Calculated properties

Within PBEsol, MgScGaSe4 (space group P222) is found to have a m_e* of 0.36 m₀.

LaYGa2O6 (space group R32) was studied in LDA, where its m_e* equals 0.54 m₀.

A sheet of ordered ReS1.5Se0.5 (space group P-1) (N = 2 layers) was studied in r²SCAN+D3(BJ), where its m_e* equals 0.65 m₀.

SrPb3Ge2Se8 (space group C2) was studied in r2SCAN, where its m_e* equals 0.68 m₀.

ThNAt (space group P4/nmm) was studied in rVV10, where its m_e* equals 0.80 m₀.

Within PBEsol, Ag2BiSbF8 (space group I4/mmm) is found to have a m_e* of 0.48 m₀.

ScBiGa4Al2N8 (space group Pm) was studied in rSCAN (remark: doubtful), where its m_e* equals 0.65 m₀.

CaZnTeO5 (space group C2/c) was studied in PBEsol, where its m_e* equals 0.36 m₀.

Measurements on In0.6Ga0.4As (alloy, F-43m) find an electron mass of 0.038 m_e (300 K, n-type, n = 1e18 to 1e19 cm-3, infrared reflectivity). Within mBEEF, ordered In0.6Ga0.4As (space group C2) (remark: doubtful: the gap is so narrow that the bands may be inverted) is found to have a m_e* of 0.02 m₀.

Mg2NbN3 (space group C2/c) was studied in PBEsol, where its m_e* equals 0.59 m₀.

K2CdCl4 (space group C2/m) was studied in optB88-vdW, where its m_e* equals 0.43 m₀.

Within LDA, gallium(II) sulfide (space group C2/m) is found to have a m_e* of 0.28 m₀.